Simulation summary

According to HSE06, N_O in a-In2O3 (site: O, original coordination: 4 In (2.06, 2.08, 2.19, 2.24 Å)) (remark: a learned potential made the glass; not checked against measurements, and a related check on crystals missed; one site in one model) has a (1+/1-) defect level above the top of the valence band of 1.58 eV.

At the HSE06 level, the F(i) defect in monoclinic HfO2 (space group No. 14) (total magnetic moment 1 μB for q = 0 and 0 μB for q = -1, metastable configuration at q = 0) shows a (0/1-) defect level above the top of the valence band of 1.23 eV and a (0/1-) defect level below the bottom of the conduction band of 4.49 eV.

At the HSE06 level, As on Si's site next to a vacancy of C in 4H-SiC (space group P63mc) (in its lowest form at each charge) (remark: its two charges lie on unlike sites or axes; not checked against measurements) shows a (1+/0) defect level above the top of the valence band of 2.16 eV, a ∂(ε(+1/0) − E_VBM)/∂P of 0 meV/GPa and a d[EC − ε(+1/0)]/dP of 2 meV/GPa.

According to HSE06, Mo-site P in free-standing 2H-MoTe2 single layer (remark: the defect holds the carrier little better than the perfect sheet does; such values missed their lab check) has a (1-/2-) defect level above the top of the valence band of 1.86 eV, a (1-/2-) defect level below the bottom of the conduction band of -0.29 eV and a charge-state transition energy E(-1/-2) on the absolute vacuum scale of -3.35 eV.

According to r2SCAN+rVV10, intralayer interstitial W in free-standing monolayer WS2 (2H phase) (remark: the same atoms are lower as another defect; such values missed their lab check) has a (1+/0) defect level above the top of the valence band of 0.06 eV, a (1+/0) defect level below the bottom of the conduction band of 1.91 eV, a charge-state transition energy E(+1/0) on the absolute vacuum scale of -5.89 eV, a (0/1-) defect level above the top of the valence band of 2.24 eV, a (0/1-) defect level below the bottom of the conduction band of -0.27 eV and a charge-state transition energy E(0/-1) on the absolute vacuum scale of -3.71 eV.

At the r²SCAN level, N on O's site in Si2N2O (space group Cmc21) (in its lowest form at each charge) (remark: one charge would lose its carrier to a band; not checked against measurements) shows a (1+/0) defect level above the top of the valence band of -0.16 eV, a ∂(ε(+1/0) − E_VBM)/∂P of 12 meV/GPa and a d[EC − ε(+1/0)]/dP of 55 meV/GPa.

At the HSE06 level, the Ta(i) defect in ordered Sc0.125Al0.875N (space group No. 8) (ordered alloy) (remark: a lower state may be missing; spin-orbit coupling matters here, and is left out; less sure for a partly filled d or f shell; an unsure finite-size correction; the host's gap may be too narrow; this method missed its lab check) shows a (5+/4+) defect level above the top of the valence band of 1.45 eV and a (5+/4+) defect level below the bottom of the conduction band of 3.93 eV.

According to HSE06, O interstitial defect in amorphous InGaZnO4, cooling rate = 3 K/ps (at a site where it rests at charge 0 as a peroxide ion, with O bonded to In at 2.19 Å, In at 2.22 Å, Zn at 2.26 Å, and O bonded to Ga at 2.10 Å, Zn at 2.11 Å) (remark: a learned potential made the glass; not checked against measurements, and a related check on crystals missed; one site in one model) has a (0/2-) defect level above the top of the valence band of 1.67 eV.

At the DD-r2SCAN level, Ge(Ga)–H(i) in β-Ga2O3 (most favourable atomic arrangement for each defect charge) (remark: the pair may not be bound; not checked against measurements) shows a (2+/0) defect level above the top of the valence band of 4.51 eV, a ∂(ε(+2/0) − E_VBM)/∂P of 5 meV/GPa and a d[EC − ε(+2/0)]/dP of 40 meV/GPa.

According to dielectric-dependent range-separated hybrid r2SCAN, Cu on Ga's site in free-standing monolayer GaS (remark: such values missed their lab check) has a (1+/0) defect level above the top of the valence band of 0.58 eV, a (1+/0) defect level below the bottom of the conduction band of 3.71 eV, a charge-state transition energy E(+1/0) on the absolute vacuum scale of -6.76 eV, a (0/1-) defect level above the top of the valence band of 2.07 eV, a (0/1-) defect level below the bottom of the conduction band of 2.22 eV and a charge-state transition energy E(0/-1) on the absolute vacuum scale of -5.26 eV.

At the DD-RSH-CAM level, the Au(Si) defect in β-N4Si3 (remark: spin-orbit coupling matters here, and is left out; less sure for a partly filled d or f shell; a charge may not be stable; the carriers may be the host's own) shows a (3+/1+) defect level above the top of the valence band of 0.09 eV and a (3+/1+) defect level below the bottom of the conduction band of 6.79 eV.

According to DD-RSH-CAM, the Fe(Si) defect in ordered Ge0.25Si0.75 (space group No. 115) (ordered alloy, Wyckoff position 2g with 2 Si and 2 Ge neighbors at an average distance of 2.38 Å) (remark: less sure for a partly filled d or f shell; this method missed its lab check) has a (0/1-) defect level above the top of the valence band of 0.30 eV and a (0/1-) defect level below the bottom of the conduction band of 0.59 eV.

At the r²SCAN level, the Pd(Al) defect in alpha-Al2O3 (space group No. 167) (most favourable atomic arrangement for each defect charge) (remark: not checked against measurements) shows a (0/1-) defect level above the top of the valence band of 2.98 eV, a ∂(ε(0/-1) − E_VBM)/∂P of 20 meV/GPa and a d[EC − ε(0/-1)]/dP of 30 meV/GPa.

At the HSE06 level, the Si(S) defect in 2H-MoS2 (remark: not converged with the cell's size) shows a (0/1-) defect level above the top of the valence band of 0.43 eV and a (0/1-) defect level below the bottom of the conduction band of 1.01 eV.

According to r2SCAN+rVV10 with spin–orbit coupling, C_Cl in free-standing monolayer β-ZrNCl (remark: such values missed their lab check) has a (0/1-) defect level above the top of the valence band of 2.31 eV, a (0/1-) defect level below the bottom of the conduction band of -0.12 eV, a charge-state transition energy E(0/-1) on the absolute vacuum scale of -4.63 eV, a (1-/2-) defect level above the top of the valence band of 3.04 eV, a (1-/2-) defect level below the bottom of the conduction band of -0.85 eV and a charge-state transition energy E(-1/-2) on the absolute vacuum scale of -3.90 eV.

At the rev-vdW-DF2 level, Sn_ad on free-standing puckered single-layer SnSe (remark: an unsure charge correction; its spin or shape changed in this method; such values missed their lab check) shows a (1-/2-) defect level above the top of the valence band of 1.26 eV, a (1-/2-) defect level below the bottom of the conduction band of -0.25 eV and a charge-state transition energy E(-1/-2) on the absolute vacuum scale of -3.27 eV.